1. Si(110) slab with H atoms on the remaining surface sites, gain peak (mostly the symmetric Ge-H stretch of GeH3 bonded to Ge) in the infrared difference spectrum (after less before, reacting groups only, field normal to the surface, 20 cm-1 line width) of the step Ge2H6(g) → GeH3* + GeH3* (at two bonded surface atoms (bare Ge and bare Ge)), 1.3 nm² cell: r2SCAN+rVV10 (remark: the product may have lower forms) vibrational frequency in the harmonic approximation 2115 1/cm
2. the reaction Rh(CH2CHCHCH2)(Cp)* → Rh(CH2CHCCH2)(Cp)* + H* on Rh(111) precovered with 1.9 (Cp) per nm², 1.57 nm² cell: optB88-vdW//rev-vdW-DF2 (remark: the same calculation in rev-vdW-DF2 missed its lab check on clean surfaces' barriers; DFT didn't follow the whole path; it binds differently on the clean surface) difference in gas-referenced transition-state energy between the covered and clean surfaces (covered − clean) 1.30 eV